First-principles data

## AgZn2AlTe4 (No. 121)
r2SCAN results
shear modulus of elasticity: 21 GPa
elastic modulus: 56 GPa